- LiCaIrH6 in F-43m, cubic, lithium-site zinc, 1 of 4 replaced: PBE lattice parameter a 7.063 Å, avg. dopant–NN distance (12 neighbors) 2.485 Å, volume change per atom 1.438 %
- AlBNP in R3m, rhombohedral: PBE+D3(BJ) lattice parameter a 3.152 Å, lattice constant c 15.85 Å
- NaCoO2 in Pmmn, orthorhombic: PBEsol lattice parameter a 2.829 Å, b 4.301 Å, lattice constant c 6.277 Å, calculated density 4.954 g/cm3, avg. NN distance rNN 1.954 Å, minimum atomic pair distance r_min 1.866 Å
- InGaAlAs3 in P3m1, trigonal: r2SCAN lattice parameter a 4.110 Å, lattice constant c 10.11 Å